First-principles data

Calculations on BaLa2ZnTe5 (I4/mcm, #140) with HSE06 yield a calculated VBM–CBM gap of 0.76 eV.

Calculations on Pb3P4O13 (P1, #1) with an optimally tuned hybrid with spin-orbit coupling yield a calculated VBM–CBM gap of 6.22 eV.